Li2FeCl4 (lithium iron(II) chloride) (Imma, orthorhombic) by a search for hops corrected by DFT (r2SCAN+U+rVV10 and a learned potential, which alone relaxed some or all structures) (remark: here with no correction for the supercell's size) -> chlorine vacancy migration energy for three-dimensional diffusion 0.717 eV